InPtV6 [Pm-3] by MACE-MPA-0 (machine-learned potential) (remark: without LO-TO splitting) → highest zone-center phonon frequency 220 cm-1